Simulation summary

Zr3Au4Zn4 (space group Immm)
functional: DFT-r2SCAN
formation energy from the elements: -0.46 eV per atom

NaZnMoO4(OH) (space group Pnma)
functional: DFT-r2SCAN
formation energy from the elements: -1.90 eV per atom

YPdGa2Al4 (space group P4/mmm)
functional: DFT-r2SCAN
formation energy from the elements: -0.59 eV per atom

Eu3Zr(PO4)4 (space group Cm, monoclinic)
functional: DFT-r2SCAN
formation energy from the elements: -3.04 eV per atom

IrCuIn4 (space group I4/mcm)
functional: DFT-r2SCAN
formation energy from the elements: -0.14 eV per atom

Sr2LaTaN4 (space group Pmn21, orthorhombic)
functional: DFT-r2SCAN
formation energy from the elements: -1.38 eV per atom

TiVAs (space group Pnma, orthorhombic)
functional: DFT-r2SCAN
formation energy from the elements: -0.88 eV per atom

Ge3H (space group R-3m, rhombohedral)
functional: r²SCAN+rVV10
formation energy from the elements: 0.07 eV per atom

C14H11NO (space group P-1, triclinic)
functional: r²SCAN+rVV10
formation energy from the elements: -0.09 eV per atom

Ca4MgF10 (space group I4/m, tetragonal)
functional: DFT-r2SCAN
formation energy from the elements: -4.11 eV per atom

CuNiP2O7 (space group P-1, triclinic)
functional: r²SCAN+U
formation energy from the elements: -2.01 eV per atom

Cs7Cu6F19 (space group P21/c)
functional: r²SCAN+U
formation energy from the elements: -2.42 eV per atom